First-principles data

| Compound | Case | Theory | Remark | Result |
|---|---|---|---|---|
| a-Ta2O5 slab with 4.7 surface OH per nm² | reaction O-H* + HfCl4 → O-HfCl3* + HCl at a full inhibitor layer of acetic acid (bound by AcOH + OH* → C2H3O2* + H2O; 3.9 per nm²), less one molecule per cell,, 1.27 nm² cell, gas at 10 Pa | transition-state theory on rev-vdW-DF2//r2SCAN+rVV10 | not checked against measurements; one patch of a glass that a learned potential made; the slab has a lower form; with estimated vibrations | Arrhenius activation energy at 250 °C, relative to the adsorbed state 0.43 eV; log10 of the first-order rate constant for reaction of the adsorbed species, in s⁻¹, at 250 °C 9.0; log10 of the reactive sticking probability at 250 °C 0.0 |
| a-SiO2 slab with 4.1 surface OH per nm² | reaction O-H* + MoO2Cl2 → O-MoO2Cl* + HCl at a full inhibitor layer of 1,3-diisopropylimidazol-2-ylidene (bound by IiPr + H* → C9H17N2*; 0.7 per nm²), 1.45 nm² cell, gas at 10 Pa | transition-state theory on r2SCAN+rVV10 | not checked against measurements; from a constrained structure, not a true saddle; one patch of a glass that a learned potential made; the slab has a lower form; with estimated vibrations | Arrhenius activation energy at 400 °C, relative to the adsorbed state 0.94 eV; log10 of the prefactor of the reaction from the adsorbed state in s⁻¹ at 400 °C 13.2; log10 of the first-order rate constant for reaction of the adsorbed species, in s⁻¹, at 400 °C 6.2; log10 of the reactive sticking probability at 400 °C -0.3 |
| bare ruthenium(0001) | reaction AcOH → OAc* + H* (by O-H scission; AcOH = acetic acid), 1.01 nm² cell, gas at 10 Pa | transition-state theory on rev-vdW-DF2//r2SCAN+rVV10 | this method missed its lab check on sticking probabilities; with estimated vibrations | Arrhenius activation energy at 250 °C, relative to the adsorbed state 0.26 eV; log10 of the first-order rate constant for reaction of the adsorbed species, in s⁻¹, at 250 °C 10.4; log10 of the reverse rate constant in s⁻¹ at 250 °C 1.5; log10 of the reactive sticking probability at 250 °C 0.0 |
| bare molybdenum(110) | reaction tBuCOOH → C5H9O* + O* + H* (in which further bonds part too; tBuCOOH = pivalic acid), 1.12 nm² cell, gas at 10 Pa | transition-state theory on optB88-vdW//r2SCAN+rVV10 | r2SCAN+rVV10 missed its lab check on sticking probabilities | Arrhenius activation energy at 250 °C, relative to the adsorbed state 0.34 eV; log10 of the first-order rate constant for reaction of the adsorbed species, in s⁻¹, at 250 °C 9.8; log10 of the reactive sticking probability at 250 °C 0.0 |
| bare tungsten(110) | reaction Hf(NMe2)4 → C8H23HfN4* + H* (by C-H scission; Hf(NMe2)4 = tetrakis(dimethylamido)hafnium) at a full inhibitor layer of methoxytrimethylsilane (bound by SiMe3(OMe) → SiC4H11O* + ½ H2; 2.7 per nm²), 1.48 nm² cell, gas at 10 Pa | transition-state theory on r2SCAN+rVV10 | not checked against measurements; an unconfirmed saddle; with estimated vibrations | Arrhenius activation energy at 250 °C, relative to the adsorbed state 0.99 eV; log10 of the prefactor of the reaction from the adsorbed state in s⁻¹ at 250 °C 8.5; log10 of the first-order rate constant for reaction of the adsorbed species, in s⁻¹, at 250 °C -1.0; log10 of the reverse rate constant in s⁻¹ at 250 °C 8.6; log10 of the reactive sticking probability at 250 °C -14.8 |
| amorphous Si3N4 with 4.3×10¹⁴ cm⁻² NH2 and 4.3×10¹⁴ cm⁻² NH | reaction N-H* + HfCp(NMe2)3 → N-Hf(C5H5)(NMe2)2* + HNMe2 (HfCp(NMe2)3 = (cyclopentadienyl)tris(dimethylamido)hafnium) at a full inhibitor layer of pivalic acid (bound by tBuCOOH + NH2* → C5H9O2* + NH3; 3.4 per nm²), less one molecule per cell,, 1.16 nm² cell, gas at 10 Pa | transition-state theory on optB88-vdW//r2SCAN+rVV10 | not checked against measurements; from a constrained structure, not a true saddle; its edge-sharing tetrahedra may be unusually reactive; one patch of a glass that a learned potential made; the slab has a lower form; with estimated vibrations | Arrhenius activation energy at 250 °C, relative to the adsorbed state 3.90 eV; log10 of the first-order rate constant for reaction of the adsorbed species, in s⁻¹, at 250 °C -26.5; log10 of the reactive sticking probability at 250 °C -35.7 |
| a-HfO2 slab with 6.7 surface OH per nm² | reaction [C6H6N]* + HfCp2Cl2 → Cl* + [C6H6N]Hf(C5H5)2Cl (HfCp2Cl2 = dichlorobis(cyclopentadienyl)hafnium) at a full inhibitor layer of aniline (bound by aniline + OH* → C6H6N* + H2O; 4.2 per nm²), 1.19 nm² cell, gas at 10 Pa | transition-state theory on ωB97M-V//r2SCAN+rVV10 | not checked against measurements; one patch of a glass that a learned potential made; with estimated vibrations | Arrhenius activation energy at 250 °C, relative to the adsorbed state 1.81 eV; log10 of the first-order rate constant for reaction of the adsorbed species, in s⁻¹, at 250 °C -4.0; log10 of the reverse rate constant in s⁻¹ at 250 °C -3.2; E_a for desorption of the gaseous product (Arrhenius, 250 °C) 1.24 eV; log10 of the desorption rate constant of the gaseous product in s⁻¹ at 250 °C 5.9; log10 of the reactive sticking probability at 250 °C -14.4 |
| TiN (100), bare | reaction [C2H5S]* + Ru(tmm)(CO)3 → [C2H5S]Ru(tmm)(CO)2* + CO (Ru(tmm)(CO)3 = tricarbonyl(trimethylenemethane)ruthenium) at a full inhibitor layer of ethanethiol (bound by EtSH → C2H5S* + ½ H2; 5.0 per nm²), 1.78 nm² cell, gas at 10 Pa | transition-state theory on optB88-vdW//r2SCAN+rVV10 | not checked against measurements; an unconfirmed saddle; its electronic state is in doubt; other bonds change too; with estimated vibrations | Arrhenius activation energy at 250 °C, relative to the adsorbed state 1.97 eV; log10 of the first-order rate constant for reaction of the adsorbed species, in s⁻¹, at 250 °C -7.7 |
| Cu2O(100) surface bearing 5.6 bridging OH groups per nm², representing the native oxide of copper | reaction [C2H5O]* + MoCl5 → Cl* + [C2H5O]MoCl4 at a full inhibitor layer of ethanol (bound by EtOH + OH* → C2H5O* + H2O; 5.6 per nm²), less one molecule per cell,, 1.43 nm² cell, gas at 10 Pa | transition-state theory on HSE06-D3(BJ)//r2SCAN+rVV10 | not checked against measurements; from a constrained structure, not a true saddle; its electronic state is in doubt; with estimated vibrations | Arrhenius activation energy at 400 °C, relative to the adsorbed state 0.87 eV; log10 of the first-order rate constant for reaction of the adsorbed species, in s⁻¹, at 400 °C 7.0; log10 of the reactive sticking probability at 400 °C 0.0 |
| (0001) surface of wurtzite CoO bearing 5.7 bridging OH groups per square nanometre, representing cobalt native oxide | reaction O-H* + Hf(OiPr)4 → O-Hf(OiPr)3* + iPrOH (Hf(OiPr)4 = tetraisopropoxohafnium), 1.40 nm² cell, gas at 10 Pa | transition-state theory on rev-vdW-DF2//r2SCAN+rVV10 | this method missed its lab check on sticking probabilities; includes a rearrangement of the surface; this method nearly closes the oxide's gap | Arrhenius activation energy at 250 °C, relative to the adsorbed state 0.34 eV; log10 of the first-order rate constant for reaction of the adsorbed species, in s⁻¹, at 250 °C 9.8 |
| a-Al2O3 slab with 7.2 surface OH per nm² | reaction O-H* + Mo(MeCp)(CO)2(NO) → O-Mo(CO)2(NO)* + MeCpH (Mo(MeCp)(CO)2(NO) = dicarbonyl(methylcyclopentadienyl)(nitrosyl)molybdenum), 1.11 nm² cell, gas at 10 Pa | transition-state theory on HSE06-D3(BJ)//r2SCAN+rVV10 | r2SCAN+rVV10 missed its lab check on sticking probabilities; a higher saddle may lie on the way; crowded by its periodic images; one patch of a glass that a learned potential made; the slab has a lower form; with estimated vibrations | Arrhenius activation energy at 250 °C, relative to the adsorbed state 1.28 eV; log10 of the first-order rate constant for reaction of the adsorbed species, in s⁻¹, at 250 °C 0.0; log10 of the reverse rate constant in s⁻¹ at 250 °C 10.5; log10 of the reactive sticking probability at 250 °C -8.7 |
| NiAl (110), bare | reaction Hf(NMe2)4 → C8H23HfN4* + H* (by C-H scission; Hf(NMe2)4 = tetrakis(dimethylamido)hafnium), 0.92 nm² cell, gas at 10 Pa | transition-state theory on r2SCAN+rVV10 | this method missed its lab check on sticking probabilities; crowded by its periodic images; with estimated vibrations | Arrhenius activation energy at 250 °C, relative to the adsorbed state 0.79 eV; log10 of the prefactor of the reaction from the adsorbed state in s⁻¹ at 250 °C 13.0; log10 of the first-order rate constant for reaction of the adsorbed species, in s⁻¹, at 250 °C 5.4; log10 of the reverse rate constant in s⁻¹ at 250 °C 6.5; log10 of the reactive sticking probability at 250 °C 0.0 |
| OH-terminated a-MoO3 (4.1 OH/nm²) as a model for molybdenum native oxide | reaction [C4H9S]* + HfCl4 → Cl* + [C4H9S]HfCl3 at a full inhibitor layer of butanethiol (bound by BuSH + OH* → C4H9S* + H2O; 4.1 per nm²), 1.46 nm² cell, gas at 10 Pa | transition-state theory on r2SCAN+rVV10 | not checked against measurements; from a constrained structure, not a true saddle; one patch of a glass that a learned potential made; the products lie above the transition state; with estimated vibrations | Arrhenius activation energy at 250 °C, relative to the adsorbed state 1.22 eV; log10 of the prefactor of the reaction from the adsorbed state in s⁻¹ at 250 °C 13.1; log10 of the first-order rate constant for reaction of the adsorbed species, in s⁻¹, at 250 °C 1.3; log10 of the reactive sticking probability at 250 °C -11.1 |
| bare platinum(111) | reaction BuSH → SBu* + H* (by S-H scission; BuSH = butanethiol), 1.07 nm² cell, gas at 10 Pa | transition-state theory on r2SCAN+rVV10 | this method missed its lab check on sticking probabilities; its electronic state is in doubt | Arrhenius activation energy at 250 °C, relative to the adsorbed state 0.10 eV; log10 of the prefactor of the reaction from the adsorbed state in s⁻¹ at 250 °C 12.7; log10 of the first-order rate constant for reaction of the adsorbed species, in s⁻¹, at 250 °C 11.7; log10 of the reverse rate constant in s⁻¹ at 250 °C 4.8; log10 of the reactive sticking probability at 250 °C 0.0 |
| a-TiO2 slab with 4.1 surface OH per nm² | reaction Mo(cht)(CO)3 → Mo(cht)(CO)2* + CO (Mo(cht)(CO)3 = tricarbonyl(cycloheptatriene)molybdenum), 1.46 nm² cell, gas at 10 Pa | transition-state theory on optB88-vdW//r2SCAN+rVV10 | r2SCAN+rVV10 missed its lab check on sticking probabilities; one patch of a glass that a learned potential made; with estimated vibrations | Arrhenius activation energy at 250 °C, relative to the adsorbed state 1.64 eV; log10 of the first-order rate constant for reaction of the adsorbed species, in s⁻¹, at 250 °C -3.1; log10 of the reverse rate constant in s⁻¹ at 250 °C 8.5; log10 of the reactive sticking probability at 250 °C -11.0 |
| amorphous WO3 slab with a surface OH density of 4.1 per nm², modeling the native oxide on tungsten | reaction O-H* + Ru(dmbd)(CO)3 → O-Ru(CO)3(dmbd·H)* (Ru(dmbd)(CO)3 = tricarbonyl(2,3-dimethylbutadiene)ruthenium), 1.46 nm² cell, gas at 10 Pa | transition-state theory on rev-vdW-DF2//r2SCAN+rVV10 | this method missed its lab check on sticking probabilities; a lower path may exist; one patch of a glass that a learned potential made | Arrhenius activation energy at 250 °C, relative to the adsorbed state 0.64 eV; log10 of the first-order rate constant for reaction of the adsorbed species, in s⁻¹, at 250 °C 6.6; log10 of the reverse rate constant in s⁻¹ at 250 °C 7.8; log10 of the one-way (forward) rate per site in s⁻¹ at 250 °C, with no reverse reaction -1.8 |
| a-InGaZnO4 slab with 6.9 surface OH per nm² | reaction O-H* + Hf(NMe2)4 → O-Hf(NMe2)3* + HNMe2 (Hf(NMe2)4 = tetrakis(dimethylamido)hafnium) at a full inhibitor layer of aniline (bound by aniline + OH* → C6H6N* + H2O; 4.3 per nm²), less one molecule per cell,, 1.16 nm² cell, gas at 10 Pa | transition-state theory on optB88-vdW//r2SCAN+rVV10 | not checked against measurements; one patch of a glass that a learned potential made; the slab has a lower form; with estimated vibrations | Arrhenius activation energy at 250 °C, relative to the adsorbed state 0.85 eV; log10 of the first-order rate constant for reaction of the adsorbed species, in s⁻¹, at 250 °C 0.8; log10 of the reverse rate constant in s⁻¹ at 250 °C 7.0; log10 of the reactive sticking probability at 250 °C -8.1 |